{"compound": "YMg2Pt2", "space_group": "Cmc21", "method": "r2SCAN", "density of states at the Fermi level [per eV per atom]": 0.43}
{"compound": "monoclinic cobalt ruthenium arsenide CoRuAs4", "space_group": "#10", "method": "r2SCAN", "incompressibility [GPa]": 149}
{"compound": "SrY2S4", "space_group": "Fd-3m", "method": "r2SCAN with spin–orbit coupling", "valence-band spin splitting [meV]": 0.00, "valence-band spin-splitting constant [eV Å]": 0.00, "spin-orbit-induced spin splitting in the conduction band [meV]": 0.00, "conduction-band spin-splitting coefficient α [eV Å]": 0.00}
{"compound": "hexagonal radium thorium nitride RaThN2", "space_group": "#194", "method": "r2SCAN", "hole effective mass mh* in the (001) plane [mₑ]": 0.85, "effective mass of holes in the c direction [mₑ]": 0.75}
{"compound": "monoclinic barium tin fluoride BaSn2F6", "space_group": "#15", "method": "r2SCAN", "r2SCAN gap without SOC [eV]": 3.73}
{"compound": "orthorhombic Mg2(SeO3)F2", "space_group": "#62", "method": "HSE06", "computed energy gap [eV]": 6.81}
{"compound": "trigonal La3Se2S", "space_group": "#164", "method": "r2SCAN+rVV10", "DOS-weighted average of E − EF over occupied S 3p states [eV]": -4.71}
{"compound": "orthorhombic lanthanum iridium silicide La2IrSi", "space_group": "#38", "method": "r2SCAN", "average volume per atom [Å^3/atom]": 25.3}